Simulation summary

At the optB88-vdW level, Ni2N (space group #60) (remark: doubtful: it includes the strain energy of another functional's geometry) shows a formation energy of 0.12 eV/atom.